First-principles data

Crystal & Case & Functional & Remark & Result \\
\hline
a-InGaZnO$_4$ with a surface OH coverage of 6.9 per nm² & reaction O-H* + Hf(NMe2)4 → O-Hf(NMe2)3* + HNMe2 (Hf(NMe2)4 = tetrakis(dimethylamido)hafnium) at a full inhibitor layer of (dimethylamino)trimethylsilane (bound by SiMe3(NMe2) + H* → SiC3H9* + C2H7N; 3.4 per nm²), 1.16 nm² cell, gas at 10 Pa & transition-state theory on r2SCAN+rVV10 & not checked against measurements; a surface atom is drawn up, over an unknown barrier; an unconfirmed saddle; one patch of a glass that a learned potential made; the slab has a lower form; with estimated vibrations & log10(net TOF / s⁻¹) at 150 °C, without competing reactions -27.9; log10(net TOF / s⁻¹) at 250 °C, without competing reactions -23.6; log10(net TOF / s⁻¹) at 350 °C, without competing reactions -20.7 \\
α-quartz silicon dioxide & substitutional Al on the Si site next to H in an interstitial position, charge -1, spin 1/2, about C1 symmetry, nucleus: Al with 4 O at 1.72 to 1.73 Å, part of the defect, 2.44 Å from the atom with the most spin & DFT-HSE06 & this charge is never the stable one; the isotropic part lacks core polarization & smallest-magnitude principal value of the ²⁷Al hyperfine tensor -4.96 MHz; intermediate-magnitude principal component of A(²⁷Al) -7.50 MHz; ²⁷Al principal hyperfine constant A$_{ii}$ (largest in magnitude) -7.60 MHz \\